- KCuNiF5 (space group Imma): PBE+U largest spin moment on one atom 1.820 μB
- Al4Te2SeS (space group P3m1), uniaxial strain ∥ [1-100]: -1%: HSE06@PBE calculated band gap 1.41 eV
- Pb2ZrSnO6 (space group Pmm2): SevenNet-l3i5 (machine-learned potential) (remark: without LO-TO splitting) highest zone-center phonon 674 cm-1
- NaTlCl3 (space group Fm-3m): LDA lowest optical phonon at the zone centre (negative if imaginary) -98.21 cm⁻¹
- RbZn2BO3H2 (space group R32): SevenNet-0 (machine-learned potential) (remark: doubtful: it relaxed to a cell whose proportions differ from the given one's by over 8%) volume 17.4 Å³/atom
- MgRh4O8 (space group R3m): PBEsol density of states within about 0.4 eV of the Fermi level 0.612 states/eV per atom
- Hf2SnGeO8 (space group Immm), +2.4% uniaxial strain along [100], other dimensions held: PBEsol mean distance to the nearest neighbour 1.991 Å, shortest distance from Hf to its first shell of neighbours 2.063 Å, longest distance from Hf to its first shell of neighbours 2.089 Å
- MgGeN2 (space group R3m): r2SCAN lowest optical phonon at the zone centre (negative if imaginary) 159.4 cm⁻¹